DFT results

the gas-phase dissociation HfCp2Br2 → HfCp2Br + Br by ωB97M-V//ωB97X-D3(BJ) (remark: not checked against measurements) => energy required to break the bond at T = 0 K 3.90 eV
gas-phase reaction Mo(CH2CHCH2)Cp(CO)2 → Mo(CH2CHCH2)Cp(CO) + CO by PBE0-D3(BJ) (remark: the same calculation in ωB97M-V missed its lab check; a ground state's spin is unsure) => Δ_rH(298 K) 221.3 kJ mol⁻¹, entropy change on reaction at a temperature of 298 K and a pressure of 1 bar 161 J/(mol K)
bcc Mo(110) with one surface Mo vacancy per cell, 112 Å² surface cell by LAK + Boltzmann transport (remark: the same calculation in r2SCAN missed its lab check) => 1 - p (0 for a specular surface) 0.434, surface-scattering contribution to the resistivity–thickness product per surface, thick-film limit, averaged over current directions 4.72 μΩ cm nm, (ρ − ρ_bulk)·d per surface of a thick film, current parallel to [001] 5.39 μΩ cm nm, (ρ − ρ_bulk)·d per surface of a thick film, current parallel to [1-10] 4.06 μΩ cm nm, diffuse scattering cross section per defect 38.2 Å², rise in ρd above the clean-surface value, normalised to one defect per nm² 4.16 μΩ cm nm
the CsCl-type RuAl(110) / 4 atomic planes of bcc W(110) / CsCl-type RuAl(110) junction, listed from the bottom up, matched at 2:4:2 surface cells, strained by up to 3.9%, close-packed rows parallel by r2SCAN meta-GGA (remark: an idealized interface) => net Bader charge per unit area of the lower RuAl 0.4 e/nm², net Bader charge per unit area of the W -0.7 e/nm², net Bader charge per area σ_Bader of the upper RuAl 0.4 e/nm²
monoclinic HfZrO4 (space group No. 4), zirconium-site germanium (Ge_Zr), an ordered alloy by r2SCAN meta-GGA => unpaired-spin count for q = +2 0.0, unpaired-spin count for q = +1 1, unpaired-spin count for q = 0 0.0, unpaired-spin count for q = -2 0.0
zinc-blende GaP, gallium-site ruthenium (Ru_Ga) by r2SCAN meta-GGA => ruthenium Bader net charge at a total defect charge of +1 0.23 e, ruthenium Bader net charge at a total defect charge of 0 0.19 e, ruthenium Bader net charge at a total defect charge of -1 0.09 e, ruthenium Bader net charge at a total defect charge of -2 0.00 e
amorphous WO3 slab with a surface OH density of 4.1 per nm², modeling the native oxide on tungsten, reaction [C4H12NSi]H* + HfCl4 → [C4H12NSi]HfCl3* + HCl at a full inhibitor layer of bis(dimethylamino)dimethylsilane (bound by SiMe2(NMe2)2 + 2 H* → SiC4H13N* + C2H7N; 2.0 per nm²), 1.46 nm² cell by HSE06-D3(BJ)//r2SCAN+rVV10 (remark: not checked against measurements; from a constrained structure, not a true saddle; one patch of a glass that a learned potential made; other bonds change too; the products lie above the transition state; the reference layer relaxed to a lower form) => transition-state level, with the zero of energy at the separated reactants -0.30 eV
C-segregated Rh(111)/wz-AlN(000-1) coincidence interface, N-terminated, one solute atom per 0.75 nm², matched at 4:3 surface cells, rotated by 30°, AlN strained by -0.1% and -0.1% by r2SCAN meta-GGA (remark: not checked against measurements; an idealized interface, with no sites tried inside the AlN) => energy change on moving the solute from an interstitial site in bulk Rh to the most stable segregation site -0.43 eV
gaseous BFBr2, name: dibromofluoroborane by ωB97M-V without VV10//ωB97X-D3(BJ) => dipole moment 0.34 D, average static electronic dipole polarizability 8.41 Å^3
zinc-blende SiGe (space group F-43m), interstitial Fe, an ordered alloy, charge 0, spin 1, about Td symmetry, nucleus: Si with 4 Ge at 2.40 to 2.42 Å and 1 Fe at 2.42 Å, 2.42 Å from the atom with the most spin, mean of 4 alike by HSE06 hybrid DFT (remark: the isotropic part lacks core polarization) => A_iso(²⁹Si) 3.67 MHz, anisotropic ²⁹Si hyperfine constant b (A∥ = a + 2b) 1.91 MHz
reaction Al(N(CH3)2)(Cp)* → Al(N(CH3)2)* + (Cp)* on Al-terminated γ-TiAl(110) by rev-vdW-DF2 => transition-state Al–C bond length for the bond being broken 3.32 Å, abs(ν_imag) at the TS, rigid slab 26 cm-1, total net Bader charge of the adsorbed species in the TS geometry -0.95 e, ΔZPE‡ (forward) -0.04 eV
isolated neutral Co–Bi atom pair, lowest electronic state found, relative to the separate atoms by scalar-relativistic r2SCAN (remark: not checked against measurements) => potential energy of interaction with the atoms 0.35 Å apart 7954.4 eV, potential energy of interaction with the atoms 0.4 Å apart 5451.2 eV, potential energy of interaction with the atoms 0.45 Å apart 3862.5 eV, potential energy of interaction with the atoms 0.5 Å apart 2789.8 eV, potential energy of interaction with the atoms 0.6 Å apart 1485.8 eV, potential energy of interaction with the atoms 0.7 Å apart 831.5 eV
a-InGaZnO4 (low density, 5.53 g/cc), 7 non-hydroxyl O atoms (those within 4 Å of the defect) at interstitial H (charge -1; as a hydroxyl; nearest metals Zn at 2.4 Å, Zn at 2.5 Å, Zn at 2.7 Å, In at 3.2 Å and Ga at 3.3 Å) by r2SCAN meta-GGA (remark: not checked against measurements; a learned potential made the glass; it may ionize in a larger cell; metals trap two of the electrons, and in HSE06 such forms are almost never as stable as charge +1; includes a lasting rearrangement of the glass; without the cell's charged background, about 0.2 eV higher per unit of positive charge) => site-averaged initial-state O 1s CLBE shift relative to the same sites without the defect -0.22 eV
(-111) twin boundary of monoclinic ZrO2 by r2SCAN meta-GGA (remark: may depend on the cell's size) => distance of closest approach between O atoms 2.42 Å, shortest O-Zr distance 2.00 Å, distance of closest approach between Zr atoms 3.29 Å
loss of one H atom from adsorbed CH2CHCH2O to the Cu(111) surface, leaving CH2CHCHO* and H* by harmonic transition-state theory on rev-vdW-DF2 (remark: this method missed its lab check on barriers) => 200 °C forward rate constant, log10(k/s⁻¹) 5.3, 300 °C forward rate constant, log10(k/s⁻¹) 6.7, 400 °C forward rate constant, log10(k/s⁻¹) 7.6, log₁₀(k_−1/s⁻¹), reverse step, per site with θ = 1 for each reacting adsorbate, T = 300 °C 7.1
bond-breaking step that turns adsorbed CH2OH into adsorbed HCHO plus hydrogen adatom on Al/Sc-terminated Al3Sc(111) by r2SCAN+rVV10//rev-vdW-DF2 (remark: the same calculation in rev-vdW-DF2 missed its lab check) => reaction barrier measured from the adsorbed reactant 0.66 eV
amorphous Al2O3 surface with an OH density of 7.2 nm⁻², reaction MoCl5 → MoCl4* + Cl* at a full inhibitor layer of trichloro(propyl)silane (bound by Si(nPr)Cl3 + H* → SiC3H7Cl2* + HCl; 2.7 per nm²), 1.11 nm² cell by rev-vdW-DF2//r2SCAN+rVV10 (remark: not checked against measurements; from a constrained structure, not a true saddle; one patch of a glass that a learned potential made; the slab has a lower form) => transition-state level, with the zero of energy at the separated reactants 0.81 eV, ΔE‡ (from the adsorbed state) 1.52 eV, shift of the transition-state energy by the inhibitor, inhibited less uninhibited surface, each at its best site 2.22 eV
gaseous IrI(CO), name: carbonyliodoiridium by ωB97M-V//ωB97X-D3(BJ) (remark: not checked against measurements; probably a little low, as the bonds to iodine come out too short) => anion vertical detachment energy 3.37 eV
C49 ZrSi2(001) / 4 atomic planes of hcp Ru(0001) / C49 ZrSi2(001) junction, listed from the bottom up, matched at 4:17:4 surface cells, strained by up to 2.5%, each crystal's close-packed rows turned from the last one's by 10° then 10° by r2SCAN meta-GGA (remark: this method missed its lab check; an idealized interface) => work of adhesion per unit area between ruthenium and the upper ZrSi2 crystal 3.59 J/m2
Zr2CuSi4 (space group Cmcm), r2SCAN structure, axes c < a < b by r2SCAN + Boltzmann transport with a constant mean free path (remark: not checked against measurements) => three-axis average of the transverse orbital MR at a field-mean free path product of 100 T nm 3.2 %, three-axis average of the transverse orbital MR at a field-mean free path product of 1000 T nm 82 %, longitudinal orbital magnetoresistance Δρ/ρ at Bℓ = 100 T nm, averaged over three axes 1.3 %, longitudinal orbital magnetoresistance Δρ/ρ at Bℓ = 1000 T nm, averaged over three axes 18 %
2H-WS2 (space group No. 194), tungsten-site antimony (Sb_W) by G0W0 from r2SCAN + r2SCAN+rVV10 relaxation energies (remark: not converged with the cell's size; not checked against measurements) => (0/1-) level relative to the valence band maximum 0.37 eV
gas-phase dissociation GeMe2(OMe)⁻ → GeMe(OMe)⁻ + CH3 by ωB97M-V//ωB97X-D3(BJ) (remark: not checked against measurements) => dissociation energy D_0 2.72 eV
cubic TiC (space group No. 225), copper diffusion via vacancies, on C's site, paired with a vacancy of C by optB86b-vdW on r2SCAN geometries (remark: the same calculation in r2SCAN missed its lab check) => activation energy of diffusion at a fixed vacancy concentration 2.62 eV
originally adsorbate-free NiSi(010) (space group setting Pnma, shortest cell edge b) after an uptake of 7.1 I atoms/nm², removal of one surface atom as NiI(g), 1.13 nm² cell by RPBE//r2SCAN+rVV10 (remark: not checked against measurements; a rebuilt layer, which a real surface needn't reach; an upper bound; the starting surface has a lower form) => minimum removal energy over the sites sampled, any ligands coming from the surface 3.67 eV